DFT results

Within r2SCAN+rVV10, a top In atom (originally bonded to 6 F) carrying 2 OiPr (the surface has 2 F fewer) on InF3(01-12) surface (1.17 nm² cell) (remark: a state may be metastable) is found to have a Bader atomic charge of In of 2.15 e, a Σq_Bader over the ligands of -1.16 e, an outward movement of the In atom of 0.11 Å, a shortest bond distance from the In atom to the surface of 2.09 Å and a no. of In-surface bonds left of 4.